compound	space group	method	remark	Pugh's ductility index (B/G)	longitudinal elastic wave velocity (vl) [km/s]	transverse sound velocity [km/s]	mean sound velocity vm [km/s]	Debye temperature (ΘD) [K]	κ_min [W/m-K]	measured
Yb2IrIn8	#123	r2SCAN	metallic, and in good metals electrons carry most of the heat	1.76	3.49	1.99	2.21	230	0.51	-
tetragonal rutile vanadium(IV) oxide	-	r2SCAN+U	-	2.02	9.68	5.28	5.89	819	2.5	VO2 (phase not stated): Debye temperature = 700 K (powder, calorimetric, from heat capacity at 150 K, insulating phase)
NdRhIn5	#123	r2SCAN	metallic, and in good metals electrons carry most of the heat	1.82	4.00	2.25	2.50	260	0.58	-
Sr2MgPd3Ge4	P-4m2	r2SCAN	metallic, and in good metals electrons carry most of the heat	2.48	4.37	2.24	2.50	273	0.66	-
Ba3CaGe2	Ibam	r2SCAN	-	1.69	2.99	1.72	1.91	169	0.32	-
AgNiSbS3	#19	r2SCAN	-	3.13	3.04	1.44	1.62	174	0.43	-
Mg2PdZn	P4/mmm	r2SCAN	metallic, and in good metals electrons carry most of the heat	2.12	4.74	2.55	2.85	333	0.85	-
terbium trialuminide	#166	r2SCAN	metallic, and in good metals electrons carry most of the heat	1.38	5.43	3.30	3.64	403	0.93	-
La3CuGeS7	#173	r2SCAN	-	1.90	4.83	2.69	2.99	314	0.70	-
La2SeSF2	P4mm	r2SCAN	-	2.17	5.03	2.69	3.00	330	0.79	-
Hf2Ni4AlSi3	#115	r2SCAN	metallic, and in good metals electrons carry most of the heat	2.86	5.59	2.73	3.07	383	1.1	-
Ti6MnFe	I4/mmm	r2SCAN	metallic, and in good metals electrons carry most of the heat	2.26	6.17	3.25	3.64	438	1.2	-